Calculations on W3MoS6Se2 (space group Imm2) (+1% biaxial strain in the (010) plane) with LDA (remark: doubtful) yield a conduction-band effective mass of 0.56 m₀.
With r2SCAN, we obtain for delta-HAlO2 (space group Pmn2_1) a conduction-band effective mass of 0.40 m₀.
With WC, we obtain for In6P5As (space group C222) a conduction-band effective mass of 0.03 m₀.
Calculations on Cd4TeSeS2 (space group Cm) with r2SCAN yield a conduction-band effective mass of 0.12 m₀.
With optB88-vdW, we obtain for an atomically thin sheet of W2Mo2S5Se3 (εyy = +3.6%, other strain components zero, y in-plane and ⊥ shortest lattice vector) a conduction-band effective mass of 0.41 m₀.
Calculations on In3GaSe3S (space group P3m1) with PBE+rVV10L yield a conduction-band effective mass of 0.08 m₀.
With PBEsol, we obtain for Ti2N2O (space group Cmc2_1) a conduction-band effective mass of 0.92 m₀.
With r2SCAN, we obtain for NaLaSn2O6 (space group I-42m) a conduction-band effective mass of 0.33 m₀.
With PBE, we obtain for kappa-aluminum oxide (shear strain of +1.5% between the [001] and [010] directions) a conduction-band effective mass of 0.37 m₀.
With LDA, we obtain for ScInN2 (space group P4/mmm) (remark: doubtful) a conduction-band effective mass of 0.30 m₀.
With PBE, we obtain for CdZnSSe (space group Pmm2) (biaxially strained by -0.8% in the (001) plane) a conduction-band effective mass of 0.10 m₀.
Calculations on potassium zirconate (space group Pnma) (shear strain of +4.5% between the [001] and [010] directions) with r2SCAN yield a conduction-band effective mass of 0.54 m₀.
Calculations on beta-trilithium phosphate (space group Pmn2_1) (+2.4% axial strain along [001] at fixed cross-section) with PBEsol yield a conduction-band effective mass of 0.60 m₀.
Calculations on HfSiC2 (space group P6_3mc) with PBEsol yield a conduction-band effective mass of 0.31 m₀.
With r2SCAN+D3(BJ), we obtain for WSeTe (space group P-6m2) a conduction-band effective mass of 0.43 m₀.
Calculations on Ga3AlO6 (space group R3) (-1% biaxial strain in the (0001) plane) with LDA yield a conduction-band effective mass of 0.29 m₀.
Calculations on YIn4N5 (space group I4/m) (+1.5% biaxial strain in the (001) plane) with PBEsol yield a conduction-band effective mass of 0.10 m₀.
Calculations on CaCl2-type calcium bromide (space group Pnnm) (biaxially strained by -2.4% in the (100) plane) with vdW-DF-cx yield a conduction-band effective mass of 0.82 m₀.
Calculations on Sr2ZnN2 (space group I4/mmm) (+2% (100) biaxial strain, out-of-plane dimension fixed) with PBEsol yield a conduction-band effective mass of 0.30 m₀.
Calculations on W4S7Te (space group P3m1) (-1.5% uniaxial strain parallel to [11-20]) with PBE+D3(BJ) (remark: doubtful) yield a conduction-band effective mass of 0.67 m₀.
Calculations on LiBaBi (space group P-62m) with PBE+D3(BJ) yield a conduction-band effective mass of 0.22 m₀.
With LDA, we obtain for YGaAl2N4 (space group Pm) a conduction-band effective mass of 0.27 m₀.
Calculations on KScHf2O6 (space group Amm2) with PBE (remark: doubtful) yield a conduction-band effective mass of 2.29 m₀.
With PBEsol, we obtain for CsBaI3 (space group Pnma) (-2.25% uniaxial strain along [001]) a conduction-band effective mass of 0.89 m₀.